{"compound": "Sc2 Se2 Te1", "system": "nanosheet, fixed Ga2Se2Te cell", "method": "HSE06 hybrid DFT", "calculated VBM–CBM gap [eV]": 1.0}
{"compound": "Mo1 S1 Se3 W1", "space_group": "P3m1, trigonal", "system": "+2% equibiaxial strain in (0001), other strain components zero", "method": "DFT (PBEsol)", "calculated VBM–CBM gap [eV]": 0.7}
{"compound": "GaScN2", "space_group": "R3m", "system": "on the lattice of GaAlN2", "method": "MS2", "calculated VBM–CBM gap [eV]": 3.2}
{"compound": "delta′-Ti2N", "method": "DFT (PBEsol)", "calculated VBM–CBM gap [eV]": 0.0}